Calculated properties

Task: estimate the HISS result for nitrogen substituting for oxygen in amorphous indium zinc oxide with In:Zn = 5:1 (O site, originally CN = 3 with r(O–In) = 2.04, 2.11, 2.15 Å, EC − EF = 0, w.r.t. ½N2 and ½O2) (remark: a learned potential made the glass; not checked against measurements, and a related check on crystals missed; a single hole may be bound too weakly; one site in one model).
Answer: charged-state formation energy (q = 0) 4.58 eV

Task: estimate the LDA result for polar orthorhombic (Pca21) ZrO2 with Ti on 6.25% of the cation sites ((111) film, εxx = εyy = +2%, single SQS cell (Zr30Ti2O64), lowest unconstrained switching pathway found, 32 f.u. switched) (remark: not checked against measurements).
Answer: energy barrier for polarization reversal 14.7 meV per formula unit

Task: estimate the RPBE//rev-vdW-DF2 result for the reaction CH3* → CH2* + H* on Mo/N-terminated β-Mo2N(001) (remark: not checked against measurements).
Answer: ΔEr (each adsorbed species calculated separately) 0.00 eV

Q: What does RPBE//r²SCAN+rVV10 give for the reaction BH3(g) → BH2* + H* (dissociative adsorption) at the two atoms of one dimer (bare Ge and bare Ge) on clean Ge(001)-(2×1) under −3.0% biaxial strain (surface cell area 2.41 nm²) (remark: not checked against measurements)?
A: The adsorption energy of the reactant before it reacts (negative values mean binding) is -0.84 eV.

Q: What does r²SCAN+rVV10 give for the reaction O-H* + SiHCl3 → O-SiHCl2* + HCl (first ligand exchange) on hydroxylated alpha-Al2O3 (0001) surface with 15.3 bridging OH groups per square nanometre (surface cell area 1.37 nm²) (remark: this method missed its lab check on barriers)?
A: The Ea (relative to the adsorbed state) is 0.53 eV, the ΔE‡ measured from the infinitely separated reactants is 0.07 eV and the energetic span δE, max(Ej − Ei) with state j after state i, desorption included is 0.67 eV.

Q: What does rev-vdW-DF2 give for Rh2O3 (Pbcn) (remark: not checked against measurements)?
A: The formation free energy at 200 °C including harmonic vibrational contributions, with solid Rh and O2 gas at 1 bar as reference states is -0.522 eV atom⁻¹, the formation free energy at 300 °C including harmonic vibrational contributions, with solid Rh and O2 gas at 1 bar as reference states is -0.462 eV atom⁻¹ and the formation free energy at 400 °C including harmonic vibrational contributions, with solid Rh and O2 gas at 1 bar as reference states is -0.403 eV atom⁻¹.

Q: What does transition-state theory on rev-vdW-DF2//r²SCAN+rVV10 give for the reaction MoCl5 → MoCl4* + Cl* at a full inhibitor layer of acetylacetone (enol) (bound by Hacac → C5H7O2* + ½ H2; 2.7 per nm²), less one molecule per cell, on clean (111) surface of copper (surface cell area 1.48 nm², p = 10 Pa) (remark: not checked against measurements; an unconfirmed saddle; the product can fall back, so it assumes a further step that takes 1 s; with estimated vibrations)?
A: The log10 of net reaction events per site per second at 250 °C, disregarding competing reactions is 0.0, the log10 of net reaction events per site per second at 400 °C, disregarding competing reactions is 0.1 and the log10 of net reaction events per site per second at 550 °C, disregarding competing reactions is 0.2.

Task: estimate the rev-vdW-DF2 result for a single Sn atom adsorbed on graphene (remark: the same calculation in r2SCAN+rVV10 missed its lab check on barriers).
Answer: lowest hopping diffusion barrier 0.005 eV

Task: estimate the r2SCAN result for Be substituting for B in zincblende BN (energetically preferred configuration in each charge state) (remark: not checked against measurements).
Answer: relaxation volume in charge state -1 with the Fermi level at the valence band maximum 2.7 Å³, relaxation volume at charge -1, Fermi level at the bottom of the conduction band 2.2 Å³, sensitivity of the defect formation energy to biaxial tensile strain in the (001) plane, charge state -1, electron chemical potential at the VBM -104 meV/% and strain sensitivity of the charged-state formation energy at the VBM, q = -1, uniaxial tensile stress along [110], signed per unit tensile strain -52 meV/%

Task: estimate the rev-vdW-DF2 on r²SCAN+rVV10 geometries result for the reaction Si-H + H2S → Si-SH + H2 of one molecule with one Si-H bond in a-SiCN:H with 39 at.% H (modeled as Si36N22C28H54) (lowest of all such bonds tested) (remark: barely checked against measurements; the glass is a bond-switching model; probably about 0.2 eV too low, to judge by coupled cluster on molecules).
Answer: relative TS energy ΔETS (w.r.t. the gas-phase reactant and guest-free glass) 1.31 eV

Task: estimate the LAK on r²SCAN geometries result for an O atom (bonded to 1 In and 2 Zn; 2.62 Å from the defect) at interstitial H (charge -1; as a hydroxyl; nearest metals Ga at 2.5 Å, Zn at 2.5 Å, Ga at 2.9 Å, Zn at 2.9 Å and Zn at 3.2 Å) in underdense amorphous InGaZnO4 of density 4.75 g/cm³ (remark: such values missed their lab check; a learned potential made the glass; metals trap two of the electrons, and in HSE06 such forms are almost never as stable as charge +1; includes a lasting rearrangement of the glass).
Answer: ¹⁷O quadrupolar coupling constant C_Q -3.82 MHz

Task: estimate the r²SCAN-D4//ωB97X-D3(BJ) result for the gas-phase dissociation SiMe3(OMe) → SiMe2(OMe) + CH3 (remark: not checked against measurements).
Answer: 0 K bond dissociation energy 3.65 eV